| Crystal | Space group | Functional | Result |
|---|---|---|---|
| monoclinic Rb2OsBr4Cl2 | C2/m | r2SCAN+rVV10 | distance to the next valence band of its spin 0.41 eV |
| tetragonal Ba2SrCaRh | P4/mmm | r2SCAN | shear modulus 11.4 GPa; Young's modulus 28.7 GPa; Poisson ratio 0.26; density 3.83 g/cm³; hydrostatic bulk modulus 19.8 GPa; universal anisotropy index 0.02 |
| triclinic TlCu2OsCl8 | P-1 | r2SCAN+U+rVV10 | mean Bader charge (Tl) 0.80 e; mean Bader charge (Cu) 0.77 e; mean Bader charge (Os) 1.55 e; mean Bader charge (Cl) -0.49 e |
| monoclinic VAsO2 | C2/m | r2SCAN+U | elastic constant (C46) -8.4 GPa |